Calculated properties

We ran a hydrogen-like model (on r2SCAN's band mass) on a chlorine interstitial defect in Sr9Sn3O2 (No. 164) (remark: a hydrogen-like estimate) and found that its defect's donor level, below the conduction-band bottom is 0.00 eV and its defect's deepest level, from the nearer band edge is 0.00 eV. We ran DD-r2SCANH with spin-orbit coupling on La2W2O9 (No. 2) and found that its excess of the least direct gap over the band gap by DD-r2SCANH is 0.00 eV. We ran RPBE on Ca2Pt2In(11-1) surface (No. 15) (slab: large) and found that its adsorption energy of OH by RPBE is -1.59 eV. We ran DFT-r2SCAN on Ag8In (No. 139) and found that its formation energy is -0.02 eV per atom. We ran DFT-r2SCAN on Ti4VSi3 (No. 162) (remark: the magnetic order is undecided) and found that its largest atomic moment is 0.26 μB, its magnetisation is 0.03 T, its size of the spin polarisation at Fermi level is 9 % and its lead of parallel spins over the best other order is 1 meV per magnetic atom. We ran r2SCAN+rVV10 on Y3MgZn4 (No. 166) and found that its formation energy is -0.34 eV per atom. When Li16Fe8CrB7O32 (P1) is calculated with r2SCAN+U, the bulk modulus is 106 GPa. We ran DFT-r2SCAN on PbZr2O2(001) surface (No. 139) and found that its surface energy is 1.18 J/m². When Th2Rh6H (Fm-3m) is calculated with DFT-r2SCAN, the density is 12.84 g/cm³, the energy above competing phases is -2 meV/atom, the cohesive energy is 5.91 eV/atom and the states at Fermi level is 0.77 per eV per atom. When Cs2Ag2ZrTe4(010) surface (No. 21) is calculated with the study of adsorption in HSE06+D4 (starting from r2SCAN+rVV10's structures), the adsorption energy of H by HSE06+D4 is 1.35 eV. When a neutral O vacancy in BaAg2MnV2O8 (P-3) (O-rich) is calculated with r2SCAN+rVV10, the formation energy is 4.36 eV. When Sr2MoO4 (Cmce) is calculated with r2SCAN+U+rVV10, the formation energy is -2.79 eV per atom. When Ca3Bi2Ge3O12 (No. 11) is calculated with DFT-HSE06, the net magnetic moment is 0.00 μB per atom. We ran DFT-r2SCAN on Magnéli phase V7O13 and found that its theoretical band gap is 0.00 eV. Measurements on Ge (Fd-3m) find an ionisation energy of 4.74 eV (single crystal, cleaved surface after annealing at 450 K, p-type sample, photoelectric threshold). When the (100) surface of diamond-cubic Ge (Fd-3m) is calculated with r2SCAN+rVV10, the ionization potential is 4.78 eV. When Tl16Hg7PtTe16 (No. 1) is calculated with r2SCAN+rVV10, the formation energy is -0.24 eV per atom. We ran DFT-HSE06 on CdGeO3 ilmenite (No. 148) and found that its theoretical least direct gap is 3.52 eV. We ran r2SCAN+rVV10 on Pd13Sn2 (No. 2) and found that its formation energy is -0.30 eV per atom. We ran DFT-r2SCAN on ZrTaSi (I4/mmm) and found that its bulk modulus is 162 GPa. When Ni7SnO16(01-13) surface (No. 164) (spin polarisation off) is calculated with r2SCAN+U+rVV10, the surface energy is 1.09 J/m². When In3AsS3 (No. 160) is calculated with DFT-r2SCAN, the theoretical least direct gap is 1.36 eV. We ran DFT-r2SCAN on Na2Mg5InSn2(0001) surface (No. 194) and found that its work function is 2.62 eV. When In2Se5 (No. 5) is calculated with DFT-HSE06, the theoretical least direct gap is 2.00 eV and the theoretical band gap with spin-orbit coupling is 1.93 eV. When CuAuAl2O4 (No. 187) is calculated with DFT-r2SCAN (remark: no self-trapped carrier was found), the hole self-trapping energy is 0.00 eV. When Ba2VS4 (No. 62) is calculated with DFT-r2SCAN (remark: the magnetic order is undecided), the net magnetic moment is 0.14 μB per atom. We ran DFT-r2SCAN on Ti4CO (No. 109) and found that its volume is 12.6 Å³ per atom. We ran DFT-r2SCAN on La2RhSi (No. 38) and found that its volume is 25.1 Å³ per atom. When VCoAs (Pnma) is calculated with DFT-r2SCAN, the largest atomic moment is 1.70 μB and the magnetisation is 0.00 T. When InVO2(001) surface (No. 12) is calculated with DFT-r2SCAN, the surface energy is 0.48 J/m². When In10Ge2O19 (No. 36) is calculated with DFT-HSE06, the volume is 15.5 Å³ per atom. We ran r2SCAN+rVV10 on SrMg(CO3)2 (R-3) and found that its net magnetic moment is 0.00 μB per atom. We ran HSE06, as a correction to r2SCAN+rVV10 on AgAl3As2Se2(114) surface (No. 115) and found that its ionisation energy by HSE06 is 5.76 eV and its electron affinity by HSE06 is 3.59 eV.